Calculated properties

We ran LDA on InAlSn2 in P4/mmm (remark: without LO-TO splitting) and found that its highest-frequency Γ mode without LO–TO splitting is 192 cm⁻¹. When Cd7Se3Te4 in R3m is calculated with PET-MAD-S 1.6 (machine-learned potential) (remark: without LO-TO splitting), the highest-frequency Γ mode without LO–TO splitting is 187 cm⁻¹. When Ga₅AlP₄Bi₂ in Pmm2, orthorhombic is calculated with PBEsol (remark: without LO-TO splitting), the highest-frequency Γ mode without LO–TO splitting is 399 cm⁻¹. We ran r2SCAN on CaMg₃SnN₄ in Cm, monoclinic (remark: without LO-TO splitting) and found that its highest-frequency Γ mode without LO–TO splitting is 714 cm⁻¹. We ran r2SCAN on Ba₂LaNbO₆ in C2/m, monoclinic (-2% [100] uniaxial strain) (remark: without LO-TO splitting) and found that its highest-frequency Γ mode without LO–TO splitting is 768 cm⁻¹. When ZnHfN₂ in I4̄2d, tetragonal (under biaxial strain of +1.6% in the (001) plane) is calculated with PBEsol (remark: without LO-TO splitting), the highest-frequency Γ mode without LO–TO splitting is 730 cm⁻¹. We ran PBEsol on L10 CoPt in P4/mmm, tetragonal (-1% [001] uniaxial strain) (remark: without LO-TO splitting) and found that its highest-frequency Γ mode without LO–TO splitting is 228 cm⁻¹. When LaZnSi in P6̄m2, hexagonal (+3% biaxial strain in (0001), no Poisson relaxation) is calculated with HSE06 (remark: without LO-TO splitting), the highest-frequency Γ mode without LO–TO splitting is 278 cm⁻¹. When MoRu₂RhAl₂ in P4mm, tetragonal is calculated with PET-OMat-S (machine-learned potential) (remark: without LO-TO splitting), the highest-frequency Γ mode without LO–TO splitting is 337 cm⁻¹. When Mg₃Al₃Sb₃SO₂ in Cm, monoclinic (using the Cd₃Al₃Sb₃SO₂ cell parameters) is calculated with PBEsol (remark: without LO-TO splitting), the highest-frequency Γ mode without LO–TO splitting is 634 cm⁻¹. We ran r2SCAN+D3(BJ) on PoTeSe₄ in P2/m, monoclinic ([100], [010] shear strain component = +1.8%) (remark: without LO-TO splitting) and found that its highest-frequency Γ mode without LO–TO splitting is 215 cm⁻¹. We ran r2SCAN on Au₂In₂Sb in P3̄m1, trigonal (remark: without LO-TO splitting) and found that its highest-frequency Γ mode without LO–TO splitting is 136 cm⁻¹. We ran PBEsol on Tl₂ZrBr₅I in I4mm, tetragonal (using the Cs₂ZrBr₅I cell parameters) (remark: without LO-TO splitting) and found that its highest-frequency Γ mode without LO–TO splitting is 218 cm⁻¹. When AgCuAl₂Te₄ in I4̄, tetragonal (+3% biaxial strain in (100), no Poisson relaxation) is calculated with PBEsol (remark: without LO-TO splitting), the highest-frequency Γ mode without LO–TO splitting is 294 cm⁻¹. We ran HSE06 on BaAg₂SnS₂Se₂ in C2, monoclinic (under biaxial strain of -2% in the (001) plane) (remark: without LO-TO splitting) and found that its highest-frequency Γ mode without LO–TO splitting is 346 cm⁻¹. When Rb₂LiInF₆ in Fm3̄m, cubic is calculated with B1WC (remark: without LO-TO splitting), the highest-frequency Γ mode without LO–TO splitting is 503 cm⁻¹. We ran CHGNet 0.3.0 (machine-learned potential) on Cs₂MoOBr₅ in I4mm, tetragonal (under biaxial strain of -1.5% in the (001) plane) (remark: without LO-TO splitting) and found that its highest-frequency Γ mode without LO–TO splitting is 802 cm⁻¹. When CdY₂Ag in P4/mmm, tetragonal (under biaxial strain of -1.2% in the (001) plane) is calculated with MACE-MPA-0 (machine-learned potential) (remark: without LO-TO splitting), the highest-frequency Γ mode without LO–TO splitting is 121 cm⁻¹. We ran PET-OMat-S (machine-learned potential) on LiInZrSe₃ in P2₁/m, monoclinic (remark: without LO-TO splitting) and found that its highest-frequency Γ mode without LO–TO splitting is 412 cm⁻¹. When AlInGaBAs4 in Pm (at 6 GPa) is calculated with PBEsol (remark: without LO-TO splitting), the highest-frequency Γ mode without LO–TO splitting is 615 cm⁻¹. When Hf₅Ag in P4/mmm, tetragonal is calculated with PBEsol (remark: without LO-TO splitting), the highest-frequency Γ mode without LO–TO splitting is 148 cm⁻¹. We ran HSE06 on Rb₄HClBr₂ in P2/m, monoclinic (remark: without LO-TO splitting) and found that its highest-frequency Γ mode without LO–TO splitting is 448 cm⁻¹. When Ga5Al3Sb4As4 in Amm2 is calculated with PET-OMat-S (machine-learned potential) (remark: without LO-TO splitting), the highest-frequency Γ mode without LO–TO splitting is 331 cm⁻¹. We ran HSE03 on CaCu₄In in F4̄3m, cubic (+1.5% [001] uniaxial strain) (remark: without LO-TO splitting) and found that its highest-frequency Γ mode without LO–TO splitting is 229 cm⁻¹.